Calculations on a neutral Fe vacancy in Fe2CoGa (F-43m) (Fe-rich) with r²SCAN yield a ΔE_f of 0.22 eV.